First-principles data

* NaAg₂ [Fd3̄m, cubic]: DFT-r2SCAN modulus of rigidity 22.4 GPa, E-modulus 59.1 GPa, Poisson ratio (ν) 0.32, mass per unit volume 6.39 g/cc, bulk modulus of elasticity 54.4 GPa, universal anisotropy index A^U 0.29